DFT results

- Zr-Pt compound Zr$_9$Pt$_{11}$ [I4/m, tetragonal]: r2SCAN absorptive part of the interband relative permittivity at 3 eV 14, absorptive part of the interband relative permittivity at 5 eV 12
- layered perovskite Li$_2$La$_2$Ti$_3$O$_{10}$: r²SCAN shifted to the HSE06 gap E$_{onset}$ (direct absorption, α = 1/μm) 4.09 eV, calculated blueshift of the absorption onset from the bandgap 0.46 eV, E$_{onset}$ (direct absorption, α = 10/μm) 4.74 eV, linear absorption coefficient (direct transitions, 589 nm) 0.00 per μm, η$_{max}$ of an ideal 0.5 μm thick solar cell (direct transitions only) 0.1 %